formula	symmetry	method	V/N [Å^3/atom]
In2 N3 Sc1	P3m1	HSE06 hybrid DFT	15.1